{"formula": "antipolar orthorhombic (Pbca) Hf0.75Zr0.25O2 with uncompensated vacancies on 3.12% of the O sites", "case": "stress-free, one quasi-random Hf24Zr8O62 cell", "xc": "PBEsol", "remark": "not checked against measurements", "shortest edge of the pseudocubic cell [Å]": 4.999, "middle edge of the pseudocubic cell [Å]": 5.033, "longest edge of the pseudocubic cell [Å]": 5.224}
{"formula": "freestanding polar orthorhombic (Pmn2_1) HfO2 (010) slab with 2 cation layers", "case": "indexed on a 3.4 × 5.1 × 3.8 Å cell, bare", "xc": "r2SCAN+rVV10", "remark": "not checked against measurements", "mean cation Bader charge in cation layer 1 (counted from the surface, mean of both faces) [e]": 2.59}
{"formula": "cubic boron arsenide", "sg": "F-43m", "case": "F interstitial, charge +1, no free-carrier scattering, 1e20 defects/cm³", "xc": "r2SCAN + T-matrix and Boltzmann transport", "remark": "this method missed its lab check on dopants that give free carriers; rough, as an atom is too loosely held to be harmonic; its structure depends on the supercell's size", "mean phonon-defect scattering rate (1.5 THz) [ns⁻¹]": 0.12, "mean phonon-defect scattering rate (2 THz) [ns⁻¹]": 0.43, "mean phonon-defect scattering rate (3 THz) [ns⁻¹]": 6.2, "mean phonon-defect scattering rate (4 THz) [ns⁻¹]": 55, "mean phonon-defect scattering rate (6 THz) [ns⁻¹]": 49, "mean phonon-defect scattering rate (8 THz) [ns⁻¹]": 41}
{"formula": "Si (silicon)", "case": "H–Al defect pair (H(i)–Al(Si)), in its lowest form at each charge", "xc": "DD-r2SCAN", "relaxation volume (charge 0) [Å³]": 12.1, "slope of the formation energy with tensile biaxial strain in the (001) plane (charge 0, minimum over orientations) [meV/%]": -99, "slope of the formation energy with tensile biaxial strain in the (001) plane (charge 0, maximum over orientations) [meV/%]": -86, "slope of the formation energy with tensile strain under uniaxial stress along [110] (charge 0, minimum over orientations) [meV/%]": -53, "slope of the formation energy with tensile strain under uniaxial stress along [110] (charge 0, maximum over orientations) [meV/%]": -37}
{"formula": "gas-phase reaction Mo(C6H6)(CO)3 → Mo(CO)3 + C6H6", "xc": "a collision-limit estimate on PBE0-D3(BJ) with Lindemann falloff", "remark": "not checked against measurements", "log10 of an upper bound on the rate constant in s⁻¹ (300 °C, in 100 Pa of N2)": -4.1}
{"formula": "low-density a-InGaZnO4 (ρ = 5.53 g/cm³)", "case": "O atom (neighbours Ga at 1.87 Å (which has 4 O), Zn at 2.01 Å (4 O), In at 2.20 Å (5 O); 3.89 Å from the defect) at an O vacancy holding one H (charge -1; as H on metal; the missing O was bonded to 3 In and 1 Ga; nearest metals Ga at 2.0 Å, In at 2.2 Å, In at 2.3 Å, In at 2.7 Å and In at 3.0 Å)", "xc": "r2SCAN ΔSCF", "remark": "not checked against measurements; a learned potential made the glass; metals trap two of the electrons, and in HSE06 such forms are almost never as stable as charge +1; without the cell's charged background, about 0.2 eV higher per unit of positive charge", "core-level O 1s binding-energy shift (relative to its element's mean in the defect-free film) [eV]": -0.13}
{"formula": "transition state of the gas-phase oxidative addition Ru(PhEt) + NH3 → RuH(PhEt)(NH2)", "case": "singlet path; PhEt: ethylbenzene", "xc": "ωB97X-D3(BJ)", "magnitude of the imaginary frequency [cm-1]": 1200, "total Hirshfeld charge on the first reactant's atoms [e]": 0.08}
{"formula": "TiN", "sg": "Fm-3m", "case": "Cl migration by the interstitial mechanism, at rest Cl takes a site of N and pushes that atom out, under 1 bar of Cl2, as if the solution stayed dilute and no compound formed", "xc": "r2SCAN + harmonic transition-state theory", "remark": "not checked against measurements; the small cell strains the interstitial, raising its energy; the small cell strains the saddle, raising its energy", "log10 of the permeability in atoms/(m s) (100 °C)": -134.3, "log10 of the permeability in atoms/(m s) (400 °C)": -66.7, "log10 of the permeability in atoms/(m s) (800 °C)": -35.3}
{"formula": "ZnO (zinc oxide)", "case": "vacancy–Ga defect pair (Va(Zn)–Ga(Zn)), charge +1, spin 1, about Cs symmetry, nucleus: Zn with 4 O at 1.94 to 2.00 Å, 2.0 Å from the atom with the most spin, mean of 2 alike, the higher in isotropic coupling's size of 2 such", "xc": "PBEsol on HSE06 geometries", "remark": "the isotropic part lacks core polarization", "isotropic ⁶⁷Zn hyperfine coupling a [MHz]": -7.90, "axial ⁶⁷Zn hyperfine coupling b (A∥ = a + 2b) [MHz]": -1.15}
{"formula": "the aqueous cleavage of the B-O bond of [B(OH)3-OSiH3]⁻ (a cluster model of borosilicate glass) by HF with H3O⁺", "case": "3 further explicit waters, etchant at 1 mol/L, its parts already together, dissociative path", "xc": "ωB97M-V/C-PCM//B3LYP-D4", "remark": "this method missed its lab check; the change with temperature is unreliable", "log10 of the Eyring rate per bond in s⁻¹ (80 °C, 1 mol/L of preassociated etchant)": 7.2}
{"formula": "4H-silicon carbide", "case": "Fe interstitial, 4H polytype, charge +1, spin 3/2, about C3v symmetry, nucleus: C with 4 Si at 1.88 to 1.89 Å, 4.99 Å from the atom with the most spin, mean of 3 alike", "xc": "r2SCAN on HSE06 geometries", "remark": "in a test radical the isotropic part was over 25% off the all-electron value", "isotropic ¹³C hyperfine coupling a [MHz]": 1.38, "axial ¹³C hyperfine coupling b (A∥ = a + 2b) [MHz]": 0.29}
{"formula": "D022 HfGa3", "xc": "r2SCAN", "remark": "not checked against measurements", "squared Drude plasma energy (along a) [eV²]": 32.8, "squared Drude plasma energy (along c) [eV²]": 26.8}
{"formula": "polar Pca2₁ HfO2 with cation-site Nb and anion-site N fractions of 3.12% and 1.56% respectively", "case": "stress-free, one quasi-random Hf31NbO63N cell, uniform polarization reversal with the polar and spacer layers swapping roles", "xc": "r2SCAN", "remark": "not checked against measurements; another path to the same state is lower", "switching barrier [meV per formula unit]": 60.0}
{"formula": "clean iridium (111) surface", "case": "reaction Ni(CO)4 → Ni(CO)3* + CO* (dissociative adsorption), 1.02 nm² cell", "xc": "rev-vdW-DF2//r2SCAN+rVV10", "remark": "not checked against measurements", "adsorption energy before reaction (negative if bound) [eV]": -3.39, "reaction energy (from the separated reactants to the product) [eV]": -3.86}
{"formula": "CH3C(O)2CHC(CH)O* on Ru(10-15)", "xc": "r2SCAN+rVV10//rev-vdW-DF2", "remark": "the same calculation in rev-vdW-DF2 missed its lab check", "formation energy (against CH4(g), H2O(g) and H2(g)) [eV]": 4.42}
{"formula": "the gas-phase dissociative electron attachment e⁻ + WClBr → WBr + Cl⁻", "xc": "PBE0-D3(BJ)//ωB97X-D3(BJ)", "remark": "not checked against measurements; a ground state's spin is unsure", "thermochemical threshold energy at 0 K [eV]": 0.97}
{"formula": "non-crystalline In–Ga–Zn oxide with [In]:[Ga]:[Zn] = 1:1:4", "case": "defect-free", "xc": "r2SCAN", "remark": "such values missed their lab check, which had only other elements; a learned potential made the glass", "mean size of the quadrupole coupling C_Q of ¹¹⁵In (mean over 4 quenched samples) [MHz]": 200, "mean size of the quadrupole coupling C_Q of ¹¹⁵In (lowest of 4 quenched samples) [MHz]": 188, "mean size of the quadrupole coupling C_Q of ¹¹⁵In (highest of 4 quenched samples) [MHz]": 214, "scatter (1σ) of the mean size of the quadrupole coupling C_Q of ¹¹⁵In (over 4 quenched samples) [MHz]": 11}
{"formula": "pristine (0001) face of beta-Si3N4", "case": "band of the C-C stretch of CH3 bonded to C (mixed with the rock of CH3 bonded to C; the lower in wavenumber of 2 such; one mode per cell) at the reacting site after the step Hf(NEtMe)4 → Hf(NEtMe)3* + NEtMe*, 1.5 nm² cell", "xc": "PBEsol", "remark": "the product may have lower forms", "mean length of the stretching bonds [Å]": 1.523}
{"formula": "SiMe3(OMe) adsorbed on amorphous Si2N2O with 1.7 NH2, 3.4 OH and 3.4 NH per nm²", "case": "coverage 0.85 per nm², intact", "xc": "RPBE-D3//r2SCAN+rVV10", "remark": "not checked against measurements; one small patch, and a learned potential made the glass; the surface is metastable, as it has a lower form", "adsorption energy (negative if bound) [eV]": -0.76}
{"formula": "Mo(110) (clean surface)", "case": "full inhibitor layer of ethanethiol (bound by EtSH → C2H5S* + ½ H2), 1.54 nm² cell, 5.9 molecules per nm²", "xc": "rev-vdW-DF2//r2SCAN+rVV10", "remark": "r2SCAN+rVV10 missed its lab check on layers' densities and losses", "mean reaction energy per molecule [eV]": -2.39, "reaction energy of putting back the most weakly held molecule [eV]": -1.91}
{"formula": "hydroxylated bixbyite In2O3(111) surface with a bridging OH density of 3.4 nm⁻²", "case": "reaction O-H* + GaEt3 → O-GaEt2* + C2H6 (first ligand exchange), 1.78 nm² cell", "xc": "transition-state theory on r2SCAN+rVV10", "remark": "this method missed its lab check on barriers", "log10 of the rate constant of crossing the barrier in s⁻¹ (from the adsorbed state, 100 °C)": 0.8, "log10 of the rate constant of crossing the barrier in s⁻¹ (from the adsorbed state, 200 °C)": 3.3, "log10 of the rate constant of crossing the barrier in s⁻¹ (from the adsorbed state, 300 °C)": 4.9, "log10 of the rate constant of crossing the barrier in s⁻¹ (from the adsorbed state, 400 °C)": 6.0}
{"formula": "bare α-quartz SiO2(0001), closed by siloxane bridges", "case": "etch step (*O)4Si + HF(g) + NH3(g) → (*O)3SiF + *OH + NH3(g) (HF breaking the Si-O back bond, with NH3 as the proton's relay), 1.44 nm² cell", "xc": "r2SCAN+rVV10", "remark": "the saddle covers only part of the step; so low a frequency is only rough", "lower bound on the transition state's imaginary frequency [cm-1]": 163}
{"formula": "hexagonal Ti (titanium)", "sg": "P6_3/mmc", "case": "non-close-packed step running along [1-100] on the (0001) surface, unreconstructed, one layer high, from the vicinal (11-24) surface with terraces 2.9 Å wide, mean of two alternating steps", "xc": "PBEsol", "remark": "the same calculation in r2SCAN+rVV10 missed its lab check", "step formation energy per period [meV]": 672, "step formation energy per length [meV/Å]": 133.9}
{"formula": "Pca2₁ Hf0.5Zr0.5O2 with 6.25% Ce on the cation sites", "case": "(001) film at -3% biaxial strain, one quasi-random Hf15Zr15Ce2O64 cell, uniform polarization reversal with the polar and spacer layers swapping roles", "xc": "HSE06 on r2SCAN+rVV10 geometries", "remark": "not checked against measurements", "switching barrier [meV per formula unit]": 47.0}
{"formula": "Magnéli phase V5O9", "sg": "P-1", "xc": "r2SCAN+rVV10//rev-vdW-DF2", "remark": "not checked against measurements; open d shells are described poorly without a U", "harmonic enthalpy of formation at 298 K (from solid V and O2 gas at 1 bar) [eV/atom]": -2.721}
{"formula": "non-crystalline In–Ga–Zn oxide with [In]:[Ga]:[Zn] = 10:1:1", "case": "In atom (bonded to 5 O; 3.70 Å from the defect) at interstitial H (charge -1; as a hydroxyl; nearest metals In at 2.4 Å, In at 2.5 Å, In at 2.6 Å, In at 2.9 Å and In at 3.1 Å)", "xc": "r2SCAN", "remark": "such values missed their lab check, which had only other elements; a learned potential made the glass; it may ionize in a larger cell; metals trap two of the electrons, and in HSE06 such forms are almost never as stable as charge +1", "quadrupole coupling C_Q of ¹¹⁵In [MHz]": 130, "field-gradient asymmetry η": 0.43}
{"formula": "sublimation of 1/3 Os3(CO)12(s) to OsC4O4(g)", "case": "molecular crystal, space group P21/c, 4 formula units per primitive cell", "xc": "rev-vdW-DF2", "remark": "this method missed its lab check on differences between like compounds", "change in zero-point energy on sublimation [kJ/mol]": -5.6}
{"formula": "hydrogenated amorphous SiC with 42 atomic percent hydrogen (simulated as Si40C44H60)", "case": "reaction Si-C + H2O → Si-OH + H-C of one molecule with one Si-C bond, at one 1.9 Å bond picked for a low transition state, with the attacked Si bonded to 4 C, and the leaving C to 4 Si at angles of 86°, 121° and 122° to the bond", "xc": "PBE0-D3(BJ) on r2SCAN+rVV10 geometries", "remark": "the glass is a bond-switching model", "computed gap of the cell at Γ (before the molecule comes) [eV]": 4.32, "computed gap of the cell at Γ (with the molecule beside it, before it reacts) [eV]": 4.33, "computed gap of the cell at Γ (at the transition state) [eV]": 4.28, "computed gap of the cell at Γ (in the product) [eV]": 4.19}
{"formula": "SiO2 with incorporated nitrogen on Si(110)", "case": "Si dangling bond (backed by three Si, a centre of the Pb family) near the interface, 0.8 Å into the Si from interface 1", "xc": "HSE06", "remark": "one site in one model", "net spin moment (charge state -1) [μB]": 0.00, "length of the Si atom's shortest bond, to Si (charge state -1) [Å]": 2.343, "intrinsic atomic orbital (IAO) charge of the Si atom (charge state -1) [e]": -0.34}
{"formula": "gas-phase reaction NiCl → Ni + Cl", "xc": "ωB97M-V//PBE0-D3(BJ)", "remark": "unsure, as CCSD(T) disagrees; a ground state's spin is unsure", "bond dissociation enthalpy at 298 K [kJ/mol]": 374.0, "Gibbs energy of reaction at 298 K and 1 bar [kJ/mol]": 344, "Gibbs energy of reaction at 500 K and 1 bar [kJ/mol]": 324, "Gibbs energy of reaction at 700 K and 1 bar [kJ/mol]": 303}
{"formula": "W(110) (clean surface)", "case": "bis(diethylamino)silane adsorbed on a full inhibitor layer of aniline (bound by aniline → C6H6N* + ½ H2; 2.0 per nm²), less one molecule per cell,, 1.48 nm² cell", "xc": "rev-vdW-DF2//r2SCAN+rVV10", "remark": "not checked against measurements", "molecular adsorption energy (negative if bound) [eV]": -3.61}
{"formula": "cubic CoAl (cobalt aluminide)", "sg": "Pm-3m", "case": "O interstitial, most stable site, O next to 2 Co and 4 Al, O taken from H2O with release of H2", "xc": "PBEsol on rescaled r2SCAN geometries", "remark": "not checked against measurements; run without spin, though r2SCAN would give the crystal moments", "solution energy (without zero-point energy) [eV]": 2.53, "solution energy (with zero-point energy from r2SCAN) [eV]": 2.31}